First-principles data

r²SCAN+rVV10 gives La6In2ON (space group Fm-3m) an EFG V_zz (N) of 0.00 ×10²¹ V/m².

r²SCAN+rVV10 predicts that Rb5As2Br2 (space group Cmce) has an EFG V_zz (As) of -25.5 ×10²¹ V/m², an EFG asymmetry parameter η at the As site of 0.43, an unsigned quadrupole coupling constant (QCC) of As of 192 MHz, a position of the highest-frequency peak in the arsenic NQR spectrum of 98.8 MHz, an EFG V_zz (Br) of 1.47 ×10²¹ V/m² and an EFG asymmetry parameter η at the Br site of 0.38.

r²SCAN+rVV10 gives C9H9NNaO7PS (space group P-1) an EFG V_zz (Na) of -0.87 ×10²¹ V/m², an EFG asymmetry parameter η at the Na site of 0.46, an unsigned quadrupole coupling constant (QCC) of Na of 2.18 MHz, a position of the highest-frequency peak in the sodium NQR spectrum of 1.13 MHz, an EFG V_zz (P) of -1.46 ×10²¹ V/m² and an EFG asymmetry parameter η at the P site of 0.71.

DFT (r2SCAN) gives Sr(N3)2 (space group Fddd) an EFG V_zz (Sr) of -2.80 ×10²¹ V/m², an EFG asymmetry parameter η at the Sr site of 0.75, an unsigned quadrupole coupling constant (QCC) of Sr of 20.7 MHz and a position of the highest-frequency peak in the strontium NQR spectrum of 3.28 MHz.